{"formula": "Sc at the Σ5 (001) twist grain boundary in bcc Mo", "case": "one solute atom per 0.99 nm²", "xc": "DFT-r2SCAN", "remark": "this method missed its lab check", "minimum segregation energy over all sites, relative to a substitutional site in bulk Mo (negative if bound) [eV]": -0.45}